Simulation summary

O vacancy with 2 added H atoms near the amorphous HfO₂/amorphous SiO₂ interface (2.7 Å deep in a-HfO₂, measured from interface 1) was studied in TASK (remark: one site in one model; a metastable level in HSE06; the glass itself may hold the carrier; the passivant doesn't stay bonded at the defect; the same calculation in HSE06 missed its lab check), where its (+3/+2) charge transition level above the a-HfO₂ VBM equals 0.44 eV.